| Formula | Space group | System | Theory | Remark | Result |
|---|---|---|---|---|---|
| monoclinic HfO2 | P21/c | Sn on Hf's site next to Y on Hf's site, charge -1, atom: Y with 7 O at 2.17 to 2.37 Å, part of the defect | r2SCAN ΔSCF | such values missed their lab check, which had only other elements | core-level Y 3d binding-energy shift (relative to Y on Hf's site at charge -1) 0.10 eV; initial-state part of the Y 3d shift (relative to Y on Hf's site at charge -1) 0.10 eV; final-state (screening) part of the Y 3d shift (relative to Y on Hf's site at charge -1) 0.00 eV |
| wurtzite AlN | - | complex formed by a N vacancy and substitutional Y on the Al site, charge +1, atom: Y with 4 N at 2.15 to 2.85 Å, part of the defect | PBEsol ΔSCF on r2SCAN geometries | such values missed their lab check, which had only other elements | core-level Y 3d binding-energy shift (relative to Y on Al's site at charge 0) 0.86 eV |
| HfZrO4 | Pc | Al on Zr's site next to Y on Zr's site, polar orthorhombic phase, Hf and Zr in alternate (001) planes, charge 0, atom: Y with 7 O at 2.19 to 2.37 Å, part of the defect | PBEsol ΔSCF on r2SCAN geometries | such values missed their lab check, which had only other elements | core-level Y 3d binding-energy shift (relative to Y on Hf's site at charge -1) 0.31 eV |
| cubic Y2O3 | - | substitutional Hf on the Y site, charge -1, on the Y site with 6 O at 2.25 to 2.33 Å, atom: Y with 6 O at 2.24 to 2.46 Å, 3.5 Å from the defect | r2SCAN ΔSCF | such values missed their lab check, which had only other elements | core-level Y 3d binding-energy shift (relative to the same site in the perfect crystal) -1.01 eV; core-level Y 3d binding-energy shift (relative to the mean over Y's sites in the perfect crystal) -1.04 eV; initial-state part of the Y 3d shift (relative to the same site in the perfect crystal) -0.46 eV; final-state (screening) part of the Y 3d shift (relative to the same site in the perfect crystal) -0.55 eV |
| α-Al2O3 | R-3c | Y on Al's site next to a vacancy of Al, charge -3, atom: Y with 7 O at 1.98 to 2.84 Å, part of the defect | HSE06 ΔSCF on r2SCAN geometries | such values missed their lab check, which had only other elements | core-level Y 3d binding-energy shift (relative to Y on Al's site at charge 0) -1.25 eV |
| m-ZrO2 | - | complex formed by substitutional Y on the Zr site and substitutional La on the Zr site, charge 0, atom: Y with 7 O at 2.13 to 2.47 Å, part of the defect | HSE06 ΔSCF on r2SCAN geometries | such values missed their lab check, which had only other elements | core-level Y 3d binding-energy shift (relative to Y on Zr's site at charge -1) 0.53 eV |